r2SCAN meta-GGA gives Cl(O)–N(O) in cuprite dicopper oxide (charge 0) a Bader partial charge q on one copper atom lying 3.3 Å from the defect center of 0.49 e, an average Bader charge of 2 Cu atoms 3.6 Å from the defect center of 0.50 e, an average Bader charge of 2 Cu atoms 3.9 Å from the defect center of 0.54 e, an average Bader charge of 2 Cu atoms 4.2 Å from the defect center of 0.57 e, a Bader partial charge q on one copper atom lying 4.5 Å from the defect center of 0.56 e and a Bader partial charge q on one oxygen atom lying 4.7 Å from the defect center of -1.10 e.